| Crystal | Space group | System | Functional | Remark | Result | measured |
|---|---|---|---|---|---|---|
| o-Ni₄B₃ | - | -3% biaxial strain in the (001) plane | DFT-PBEsol | - | theoretical band gap 0.00 eV | - |
| Ba₃HfTi₂O₉ | Pmm2, No. 25 | - | RPBE | doubtful | hole mass (harmonic mean over directions) 1.309 m_e | - |
| half-Heusler TiPtGe | - | +1% biaxial strain in the (111) plane, other dimensions held | DFT-PBE | - | lowest optical phonon at the zone centre (negative if imaginary) 183.8 cm⁻¹ | - |
| GaPbTe | R-3m, No. 166 | -1% biaxial strain in the (0001) plane | rev-vdW-DF2 | - | strain normal to the (0001) plane 0.577 % | - |
| PtCoNi₆ | P4/mmm, No. 123 | - | DFT-PBEsol | - | magnetic moment 0.73 μB/atom | - |
| HfZrSiGe | Pm | - | rev-vdW-DF2 | - | formation energy -0.80 eV/atom | - |
| ordered Ga₁.₅In₀.₅O₃ | R3, No. 146 | - | DFT-PBE | - | formation energy -1.71 eV/atom | - |
| Zr₃ZnN | Cmcm, No. 63 | - | DFT-PBE | - | density 6.813 g/cm³; mean distance to the nearest neighbour 2.376 Å; lattice constant a 3.350 Å; lattice constant b 11.53 Å; lattice constant c 8.912 Å; mean distance from the Zn site to its 8 nearest neighbours 2.888 Å | - |
| Cu₂CdSnO₄ | P-3m1, No. 164 | at 16 GPa | DFT-PBEsol | - | volume 12.7 Å³/atom | - |
| Au2AgIn3Sn6 | Cm | - | DFT-r2SCAN | - | theoretical band gap 0.00 eV | - |
| silver telluride | F-43m, No. 216 | at 0.5 GPa | DFT-PBE | - | lattice constant a 6.618 Å; density 7.869 g/cm³; mean distance to the nearest neighbour 2.866 Å; shortest distance from Ag to its first shell of neighbours 2.866 Å; longest distance from Ag to its first shell of neighbours 2.866 Å; change in volume -0.824 % | Ag2Te (hessite, P21/c) at ambient pressure: density 8.5 g/cm³ |
| CsCl-type RuZr | - | - | revPBE+SOC | - | density of states within about 0.2 eV of the Fermi level 0.309 states/eV per atom; mean Fermi velocity 6.973 10⁵ m/s | - |